compound	space group	system	theory	remark	result	experiment
Au1 Lu1 Sn1	-	slab cut parallel to the (110) plane, ~7 Å thick	LDA	-	work function 4.5 eV	-
Mo1 N2 Nb1	P6_3/mmc	-	PBE	-	volume 11 Å³/atom	-
W	Im-3m	(110) surface, 4.5 Å film	MACE-MPA-0 (machine-learned potential)	-	surface energy 3.1 J/m2	W (Im-3m): mean surface energy 2.8 J/m² (crystal-vapor)
C2 Ge1 Ta1	P6_3mc	(10-10) surface, 14.1 Å slab	PET-OMAD-S (machine-learned potential)	-	surface energy 1.8 J/m2	-
Ag1 Au1 Pd2 Sn2	P-3m1	(10-10) surface, 12.1 Å slab	SevenNet-0 (machine-learned potential)	doubtful: the cells may differ in a second way, such as a distortion that only some of them made, so their differences needn't come from the stated change	surface energy 0.5 J/m2	-
MgSbSe3	R-3	sheet, 3 layers	PBE+D3	-	ionization potential 5.9 eV	-
Ga4SbAs3	P3m1	-	PBEsol0	-	theoretical widest gap near the Fermi level 0.861 eV; theoretical gap between filled and empty levels 0.861 eV	GaAs0.75Sb0.25 (alloy, F-43m): band gap 1.08 eV (film, 300 K, photoemission)
Ir1 Ru1 Si2	P4/mmm	Ir-site Ni (Ni(Ir)), site fraction 1/8	r2SCAN	-	lattice constant a 2.968 Å; lattice constant c 5.746 Å; mean distance from the doped site to its 14 nearest neighbours 2.690 Å; change in volume per atom -1.069 %	-
pyrite palladium diselenide	-	(010) surface, 12.5 Å slab	PBE	-	density of states within about 0.2 eV of the Fermi level 0.471 states/eV per atom	-
Si3 Sn1	Pmn2_1	(100) surface, H-terminated 8.1 Å slab	r2SCAN	-	distance between the film's outermost nuclei other than H 6.228 Å; shortest distance between two atoms other than H 2.340 Å	-
YB6	Pm-3m	(111) surface, 4.7 Å film	r2SCAN	-	theoretical band gap 0.2 eV	-
chromium thiobromide	Pmmn	atomically thin sheet, thickness of 2 layers	HSE03	-	ionization potential 6.8 eV	-
Nb1 S4 W1	-	atomically thin sheet	r2SCAN	-	work function 6.1 eV	-
Mo1 Se3 Ta1 Te1	P3m1	Te-site Bi (Bi(Te)), site fraction 1/4	PBE	-	density of states within about 0.4 eV of the Fermi level 0.357 states/eV per atom	-
Hf2 N3 Nb1	P-3m1	(10-10) surface, 5.5 Å slab	PBE	-	surface energy 2.4 J/m2	-
wurtzite AlN	P63mc	(10-10) surface, 5.4 Å film	MACE-MPA-0 (machine-learned potential)	-	surface energy 1.9 J/m2	-
C1 Ge1 Si2	Pmn2_1	(100) surface, 6.9 Å slab	PBE	-	surface energy 1.0 J/m2	-
Ni6Cd2HgPb3	P-6m2	-	PBE	-	density 10.55 g/cm³; mean distance to the nearest neighbour 2.669 Å; lattice constant a 5.305 Å; lattice constant c 9.032 Å; mean distance from Cd to its 9 nearest neighbours 2.840 Å; mean distance from Hg to its 9 nearest neighbours 2.836 Å	-
C6 Hf5 Ti1	C2/m	-	PBEsol	-	volume 12 Å³/atom	-
Ga2Al3P3As2	Cm	(010) surface, 7.8 Å film	PBE	doubtful: it includes the strain energy of another functional's geometry	surface energy 0.7 J/m2	-
elemental antimony	-	slab cut parallel to the (0001) plane, about 11 Å thick, with tin in place of the outermost antimony	PBE	-	work function 4.5 eV	-
3R graphite (carbon)	-	atomically thin sheet, layer count 1	rev-vdW-DF2	doubtful: differences from other cells or methods may come from unequal k-meshes, smearings or other settings; without LO-TO splitting	highest zone-center phonon 1570 cm-1	-
K2 Nb1 O6 Ta1	Pm	neutral O vacancy (V(O)) (site 5 of 5), 30-atom supercell	HSEsol	doubtful: the moment doesn't fit the electron count, so bands are partly filled on this k-mesh	theoretical widest gap near the Fermi level 2.637 eV; theoretical gap between filled and empty levels 0.000 eV; net spin moment of the cell 0.755 μB; largest spin moment on one atom 0.144 μB	undoped KTa0.5Nb0.5O3 (alloy): band gap 3.6 eV
aluminium arsenide	-	slab cut parallel to the (110) plane, about 12 Å thick, with antimony in place of the outermost arsenic	PBE0@PBE	-	theoretical smallest direct gap 2.204 eV	-